Q: What does r2SCAN give for an O atom (bonded to 3 In; 3.95 Å from the defect) at interstitial H (charge -1; as a hydroxyl; nearest metals Ga at 2.5 Å, Zn at 2.5 Å, Ga at 2.9 Å, Zn at 2.9 Å and Zn at 3.2 Å) in underdense amorphous InGaZnO4 of density 4.75 g/cm³ (remark: not checked against measurements; a learned potential made the glass; metals trap two of the electrons, and in HSE06 such forms are almost never as stable as charge +1; includes a lasting rearrangement of the glass; without the cell's charged background, about 0.2 eV higher per unit of positive charge; with the core hole its sign may differ)?
A: The O 1s binding energy shift without final-state effects, relative to the O average in the defect-free film is -0.30 eV and the initial-state chemical shift of the O 1s XPS binding energy from the same atom's defect-free value is -0.31 eV.